Simulation summary

* trigonal Zn₂STe (P3m1), +3% [112̄0] uniaxial strain, lateral dimensions fixed: Stillinger-Weber (force field) elastic strain energy 10.54 meV atom⁻¹, uniaxial stress (+ tensile, − compressive) 4.317 GPa
* AgYSSe (R3m): DFT (PBEsol) hole eff. mass (directional harmonic avg.) 0.295 mₑ, Voigt–Reuss–Hill shear modulus 19.37 GPa, E_VRH 53.40 GPa, elastic constant C11 129.9 GPa, elastic constant C12 57.88 GPa
* orthorhombic CdPbGeO₄ (Pmc2₁): DFT (PBEsol) θ_D from elastic constants 284.2 K
* orthorhombic Ca₂BiSb₂ (Immm), ε_biax = -1.2% in the (100) plane: DFT (PBEsol) average DOS within approximately ±0.2 eV of the Fermi level 0.401 states/eV per atom, elastic strain energy 1.598 meV atom⁻¹, mean in-plane normal stress in the tension-positive convention -0.767 GPa
* ZrCo5 (F-43m): MS1 formation energy -0.27 eV per atom
* VPt3 (Fmmm): TM average DOS within approximately ±0.4 eV of the Fermi level 0.900 states/eV per atom, spin polarisation near the Fermi level 26.56 %, maximum local spin moment 0.741 μB [expt.: VPt3 (phase not stated): ordered moment = 1 μB (for V, 1.7 K, atomically ordered)]
* rhombohedral La₂Rh (R3̄m): HSE06 hybrid DFT formation energy -0.69 eV per atom
* tetragonal VGa₂F₄ (I4/mmm): MACE-MPA-0 (machine-learned potential) Voigt–Reuss–Hill shear modulus 25.37 GPa, E_VRH 64.53 GPa, elastic constant C11 143.9 GPa, elastic constant C12 38.32 GPa, elastic constant C13 8.94 GPa, elastic constant C33 65.52 GPa
* tetragonal Ta₂Al (I4/mmm): HSE06 hybrid DFT formation energy -0.17 eV per atom [expt.: Ta2Al (P42/mnm): formation enthalpy = -34.2 kJ/mol (298 K, Knudsen effusion mass spectrometry)]
* HfPbSi2O8 (I-4m2): PET-OMat-S (machine-learned potential) compression modulus 170 GPa
* D019 MoRh₃: rSCAN (remark: doubtful: it includes the strain energy of another functional's geometry) formation energy -0.26 eV per atom
* monoclinic ZrO₂ (zirconium(IV) oxide) (C2/m): DFT (PBEsol) frequency of the lowest Γ-point optical mode (negative values denote imaginary frequencies) 122.8 cm^-1, direction-averaged optical dielectric constant 4.263, directionally averaged long-wavelength refractive index 2.065 [expt.: ZrO2 (phase not stated): electronic permittivity = 4.8 (from refractive index squared), refractive index = 2.2 (mean index)]
* rhombohedral LuCoH₆ (R3̄m): r2SCAN meta-GGA mean atomic volume 7.0 Å^3/atom
* trigonal Nb₂TiSiC₄ (P3m1), [11̄00], [0001] shear strain component = +1.5%: LDA+SOC average DOS within approximately ±0.2 eV of the Fermi level 0.487 states/eV per atom
* PdGeTe (F-43m): HSE06 hybrid DFT (remark: without LO-TO splitting) top zone-centre optical mode 130 cm^-1
* tetragonal Ag₂CuSiTe₄ (I4̄2m), under uniaxial strain of +2% in the [001] direction: HSE06 hybrid DFT calculated energy gap 0.00 eV
* Sr2KTl3O4 (Cm): r²SCAN+D3(BJ) mean atomic volume 20.6 Å^3/atom
* tetragonal TaCu₂Al (P4/mmm): r2SCAN meta-GGA density 10.11 g/cm³, mean distance to the closest neighbouring atom 2.575 Å, unit cell dimension a 2.867 Å, cell length c 6.696 Å, mean distance d_avg of the 13 nearest atoms from the Cu site 2.732 Å
* monoclinic Sr₆AsN (C2/m): HISS (remark: without LO-TO splitting) top zone-centre optical mode 274 cm^-1
* hexagonal Fe₆BSi₂ (P6̄2m): DFT-LDA average DOS within approximately ±0.4 eV of the Fermi level 0.851 states/eV per atom, spin polarisation near the Fermi level -39.14 %, maximum local spin moment 2.068 μB
* monoclinic Cd₃HgS₃Te (Cm): SOGGA11 conduction-band effective mass 0.17 mₑ
* monoclinic PdP₂ (palladium diphosphide) (C2/c), under uniaxial strain of -2.4% in the [001] direction: evGW0@r²SCAN calculated lowest direct band-gap energy E_dir 1.024 eV
* Pd3Cu2Ge (Cmmm), -2% uniaxial strain along [010]: HSE06 hybrid DFT mean atomic volume 13.8 Å^3/atom
* orthorhombic MgRuAl (Pmmm): DFT (PBEsol) formation energy -0.20 eV per atom
* hexagonal BaSrAu₄ (P6/mmm): r2SCAN meta-GGA calculated energy gap 0.00 eV
* WSTe (R3m), at 2 GPa: DFT-LDA calculated energy gap 0.39 eV
* tetragonal HfTiNbPd (P4mm): SevenNet-0 (machine-learned potential) (remark: doubtful: it relaxed to a cell whose proportions differ from the given one's by over 8%) frequency of the lowest Γ-point optical mode (negative values denote imaginary frequencies) 81.72 cm^-1
* trigonal In₄NPAs₂ (P3m1), ε_biax = +1.5% in the (101̄0) plane: DFT (PBEsol) average DOS within approximately ±0.2 eV of the Fermi level 0.119 states/eV per atom, elastic strain energy 3.607 meV atom⁻¹, mean in-plane normal stress in the tension-positive convention 1.573 GPa
* triclinic Cu₂CdGeSe₃S (P1): r2SCAN meta-GGA formation energy -0.43 eV per atom
* LaYBi2 (R-3m), -0.5% biaxial strain in the (10-10) plane: r2SCAN meta-GGA (remark: without LO-TO splitting) top zone-centre optical mode 160 cm^-1
* BaHfBi2 (R-3m), +2% biaxial strain in the (0001) plane: HSE06 hybrid DFT (remark: without LO-TO splitting) top zone-centre optical mode 122 cm^-1
* triclinic MgGa₂Se₃Te (P1), under uniaxial strain of +1.5% in the [010] direction: DFT-LDA elastic strain energy 0.580 meV atom⁻¹, uniaxial stress (+ tensile, − compressive) 0.491 GPa